## strontium metatantalate (SrTa$_2$O$_6$) (C2/m, No. 12)
LAK results
remark: doubtful: it includes the strain energy of another functional's geometry
formation energy: -3.36 eV/atom

## lithium yttrium arsenide Li$_3$YAs$_2$, (10-10)-oriented slab, ~11 Å thick, indexed on the ordered crystal's axes, outermost Li replaced by Ag
optB86b-vdW results
electron affinity: 4.85 eV

## MAX-phase Mo$_2$GaC
HSE results
density of states within about 0.4 eV of the Fermi level: 0.436 states/eV per atom

## TiWSi4 (C2/m), (001) surface, 14.1 Å film
GGA-PBEsol results
density of states within about 0.2 eV of the Fermi level: 0.496 states/eV per atom

## CaC4O4 (I41/amd), (110) surface, 7.3 Å film
rVV10 results
remark: doubtful: it includes the strain energy of another functional's geometry
surface energy: 0.52 J/m2

## ordered NbPtS$_3$Te$_{0.5}$Se$_{0.5}$ (Cm, No. 8)
HSE06+D3(BJ) results
volume: 18.9 Å³/atom

## intermetallic MnPt$_2$Cu$_5$ (Pbam, No. 55), neutral $\mathrm{V_{Mn}}$, supercell size: 32 atoms, reference: pure elements
r2SCAN+rVV10 results
remark: doubtful: it includes the strain energy of another functional's geometry
formation energy: 2.38 eV

## calcium magnesium sulfide CaMg$_2$S$_3$ (Immm, No. 71), neutral $\mathrm{Cu_{i}}$, supercell size: 30 atoms, reference: pure elements
LDA results
remark: doubtful: it includes the strain energy of another functional's geometry
formation energy: 2.53 eV